Ag2Al2SeS3 (C2) by r²SCAN -> Debye temperature ΘD from the average sound velocity 257.7 K
Zr2SiGeO8 (I-4m2) by PBEsol -> Debye temperature ΘD from the average sound velocity 633.3 K
PtPd6Au2 (C2/m) by PBEsol -> Debye temperature ΘD from the average sound velocity 256.9 K
Mn3FeCoPd2Ni (C2/m) by MACE-MPA-0 (machine-learned potential) -> Debye temperature ΘD from the average sound velocity 323.7 K